[r2SCAN+D3(BJ)-ATM] MoPd4 (space group R-3m): volume = 14.8 Å³/atom
[LDA] Ti3Ir2NiAl3 (space group P-62m) (remark: doubtful: the average over energy may be far from the value at the Fermi level itself, and can even change the other way): density of states within about 0.4 eV of the Fermi level = 0.497 states/eV per atom